First-principles data

r²SCAN predicts that palladium aluminum telluride (Pd8AlTe2) (C2/m, no. 12) has a shortest Pd–Al bond length of 2.56 Å and a shortest Pd–Te bond length of 2.63 Å.
r²SCAN predicts that hafnium rhodium carbide (Hf2Rh6C) (Fm-3m, no. 225) has a shortest Rh–C bond length of 2.02 Å and a shortest Hf–Rh bond length of 2.82 Å.
r²SCAN gives RhPdPt6 (P4/mmm) a shortest Pt–Pt bond length of 2.76 Å, a shortest Rh–Pt bond length of 2.76 Å and a shortest Pd–Pt bond length of 2.77 Å.
r²SCAN predicts that Ag6Au2Se3S (C2, no. 5) has a shortest Au–S bond length of 2.36 Å, a shortest Au–Se bond length of 2.47 Å, a shortest Ag–S bond length of 2.65 Å and a shortest Ag–Se bond length of 2.73 Å.
r2SCAN+rVV10 gives barium silver antimonide (BaAgSb) (P-6m2, no. 187) a shortest Ag–Sb bond length of 2.79 Å, a shortest Ba–Sb bond length of 3.61 Å and a shortest Ba–Ag bond length of 3.62 Å.
r2SCAN+rVV10 predicts that PdSiTe3 (C2/m) has a shortest Si–Te bond length of 2.52 Å and a shortest Pd–Te bond length of 2.62 Å.
r2SCAN+rVV10 predicts that AgTeAt (C2/m, no. 12) has a shortest Ag–Te bond length of 2.69 Å and a shortest Ag–At bond length of 2.92 Å.
r2SCAN+U+rVV10 gives Na6VI8 (Fm-3m) a shortest V–I bond length of 2.92 Å and a shortest Na–I bond length of 3.16 Å.
r²SCAN predicts that Ta2Co3Ni2 intermetallic (C2/m, no. 12) has a shortest Co–Co bond length of 2.51 Å, a shortest Ta–Co bond length of 2.52 Å and a shortest Ni–Ni bond length of 2.56 Å.
r²SCAN gives cesium strontium fluoride (Cs3Sr2F7) (I4/mmm, no. 139) a shortest Sr–F bond length of 2.38 Å and a shortest Cs–F bond length of 2.85 Å.
r²SCAN predicts that NaGdP4O12 (P21/c, no. 14) has a shortest P–O bond length of 1.48 Å, a shortest Gd–O bond length of 2.34 Å and a shortest Na–O bond length of 2.36 Å.
r²SCAN gives Y3NiCu3 (C2/m) a shortest Ni–Cu bond length of 2.38 Å, a shortest Cu–Cu bond length of 2.50 Å, a shortest Y–Ni bond length of 2.81 Å and a shortest Y–Cu bond length of 2.86 Å.
r²SCAN predicts that SrY2Ag2 intermetallic (P4/mbm, no. 127) has a shortest Ag–Ag bond length of 3.06 Å, a shortest Y–Ag bond length of 3.11 Å and a shortest Sr–Ag bond length of 3.33 Å.
r²SCAN predicts that HfAg4Zn5 intermetallic (P4/mmm, no. 123) has a shortest Ag–Zn bond length of 2.72 Å and a shortest Hf–Zn bond length of 2.88 Å.
r2SCAN+rVV10 predicts that Cd(CH4N2S)2(SCN)2·2H2O (P-1, no. 2) has a shortest O–H bond length of 0.98 Å, a shortest N–H bond length of 1.01 Å, a shortest C–N bond length of 1.17 Å, a shortest C–S bond length of 1.63 Å and a shortest Cd–N bond length of 2.35 Å.
r2SCAN+rVV10 predicts that AgSn3Te4 (I4/mmm) has a shortest Ag–Te bond length of 3.03 Å and a shortest Sn–Te bond length of 3.09 Å.
r²SCAN gives sodium lithium lead oxide (NaLiPbO3) (C2/m, no. 12) a shortest Li–O bond length of 2.12 Å, a shortest Pb–O bond length of 2.18 Å and a shortest Na–O bond length of 2.36 Å.
r²SCAN gives Sr2Ir3CuGa4 intermetallic (P-4m2, no. 115) a shortest Cu–Ga bond length of 2.50 Å, a shortest Ir–Ga bond length of 2.50 Å and a shortest Sr–Ir bond length of 3.29 Å.
r2SCAN+rVV10 predicts that C13H8Cu2N2O5 (C2/c, no. 15) has a shortest H–C bond length of 1.08 Å, a shortest C–O bond length of 1.17 Å, a shortest N–C bond length of 1.34 Å, a shortest C–C bond length of 1.39 Å and a shortest Cu–C bond length of 1.87 Å.
r²SCAN gives La5PdIn2 intermetallic (Pbam, no. 55) a shortest La–Pd bond length of 2.92 Å and a shortest La–In bond length of 3.36 Å.
r²SCAN gives Ca2Ir2Zn3Sn intermetallic (Cm, no. 8) a shortest Ir–Zn bond length of 2.52 Å, a shortest Ir–Sn bond length of 2.66 Å and a shortest Ca–Ir bond length of 2.92 Å.
r2SCAN+U predicts that strontium scandium tungsten oxide (Sr2ScWO6) (P-1, no. 2) has a shortest W–O bond length of 1.91 Å, a shortest Sc–O bond length of 2.08 Å and a shortest Sr–O bond length of 2.55 Å.
r²SCAN gives YIn (Pnma) a shortest Y–In bond length of 3.11 Å.
r²SCAN gives MgHf2Co2Ir2Al (P-4m2, no. 115) a shortest Hf–Co bond length of 2.67 Å, a shortest Hf–Ir bond length of 2.67 Å, a shortest Ir–Al bond length of 2.67 Å and a shortest Mg–Co bond length of 2.72 Å.
r²SCAN gives Mg5Pt6Au intermetallic (Immm, no. 71) a shortest Mg–Pt bond length of 2.68 Å and a shortest Pt–Au bond length of 2.82 Å.
r²SCAN predicts that Ba4Sr5Zn2 (P2/m) has a shortest Zn–Zn bond length of 3.19 Å, a shortest Ba–Zn bond length of 3.41 Å, a shortest Sr–Zn bond length of 3.69 Å and a shortest Sr–Sr bond length of 4.01 Å.
r²SCAN predicts that LaPd8 intermetallic (I4/mmm, no. 139) has a shortest Pd–Pd bond length of 2.74 Å and a shortest La–Pd bond length of 2.91 Å.
r2SCAN+rVV10 gives potassium cerium copper telluride (KCeCuTe4) (P4/nmm, no. 129) a shortest Cu–Te bond length of 2.66 Å, a shortest Te–Te bond length of 3.13 Å, a shortest Ce–Te bond length of 3.25 Å and a shortest K–Te bond length of 3.48 Å.
r2SCAN+U predicts that K2Mn(SeO3)2 (R-3m) has a shortest Se–O bond length of 1.70 Å, a shortest Mn–O bond length of 2.22 Å and a shortest K–O bond length of 2.79 Å.
r²SCAN predicts that Ni2PdPt3 (P4/mmm) has a shortest Ni–Pt bond length of 2.59 Å and a shortest Pd–Pd bond length of 2.73 Å.
r²SCAN gives LaNiAgGa2 intermetallic (P4/nmm, no. 129) a shortest Ni–Ga bond length of 2.36 Å, a shortest Ag–Ga bond length of 2.69 Å and a shortest La–Ga bond length of 3.22 Å.
r2SCAN+rVV10 predicts that CsAg3ZrSe4 (P-43m) has a shortest Zr–Se bond length of 2.51 Å, a shortest Ag–Se bond length of 2.77 Å and a shortest Cs–Se bond length of 3.23 Å.